{"compound": "Ga7As6Sb", "space_group": "I-4m2", "method": "r2SCAN meta-GGA", "remark": "doubtful: it includes the strain energy of another functional's geometry", "formation energy [eV atom⁻¹]": -0.41}
{"compound": "K2NiF4-type Ba2PbO4", "system": "pressure: 10 GPa", "method": "DFT (PBE)", "lowest ω_opt(Γ) (< 0 if imaginary) [1/cm]": 89.62}
{"compound": "Zn2SeTe", "space_group": "No. 31", "system": "Pm ordering, 50% unlike pairs", "method": "HSE06@PBE", "computed band gap [eV]": 1.74, "measured": "ZnSe0.5Te0.5 (alloy, F-43m): band gap = 2.3 eV"}
{"compound": "InNaO", "space_group": "P4/mmm", "method": "PBE+SOC", "density of states within about 0.2 eV of the Fermi energy [states/eV per atom]": 0.222, "mean Fermi speed [10⁵ m/s]": 5.198}
{"compound": "MgSiO3", "space_group": "No. 160", "method": "rev-vdW-DF2", "calculated density [g/cc]": 2.972, "nearest-neighbor distance averaged over all atoms [angstrom]": 1.845, "a-axis lattice constant [angstrom]": 2.964, "unit cell dimension c [angstrom]": 22.11, "average of the 6 shortest interatomic distances from the Si site [angstrom]": 1.906, "measured": "MgSiO3 (enstatite, orthorhombic, Pbca): density = 3.2 g/cm³"}
{"compound": "InAlO3", "space_group": "No. 74", "method": "DFT (PBEsol)", "m_h* (harmonic average over directions) [m_0]": 1.591, "Hill-averaged shear modulus G_H [GPa]": 105.4, "Young's modulus (Voigt–Reuss–Hill average) [GPa]": 268.3, "isotropic Poisson ratio (VRH)": 0.273, "longitudinal sound speed in the polycrystalline material [km/s]": 7.311}
{"compound": "TaMo2", "space_group": "No. 139", "method": "DFT (PBE)", "formation energy [eV atom⁻¹]": -0.18}
{"compound": "CuAu-ordered InGaSb2", "space_group": "P-4m2", "system": "+1.8% shear strain between [110] and [001]", "method": "DFT (PBEsol)", "strain energy [meV/atom]": 0.974, "shear stress [GPa]": 0.555}
{"compound": "MoTe2", "system": "freestanding sheet", "method": "HSE06 hybrid DFT", "computed band gap [eV]": 1.77}
{"compound": "InGa3As4", "space_group": "No. 38", "method": "r2SCAN meta-GGA", "lowest ω_opt(Γ) (< 0 if imaginary) [1/cm]": 49.05}
{"compound": "In2PBr", "system": "sheet", "method": "HSE06@PBE", "remark": "doubtful: the k-points may have missed a band edge, or a crossing of bands", "computed band gap [eV]": 0.55}
{"compound": "SnPbSSe", "space_group": "R3m", "method": "PET-OMAD-S (machine-learned potential)", "lowest ω_opt(Γ) (< 0 if imaginary) [1/cm]": 40.08}